Computed values

According to rev-vdW-DF2, Al(CH3O)Cl* → AlCl* + CH3O* on D0₂₃ ZrAl3(110) (Al-terminated) has a r(Al···O) of the scissile bond in the transition structure of 2.05 Å, a transition-state imaginary-mode wavenumber with immobile slab atoms, sign dropped of 58 1/cm, a net Bader charge of the adsorbate at the transition state of -0.93 e and an E_ZPE(TS) − E_ZPE(IS) of -0.02 eV.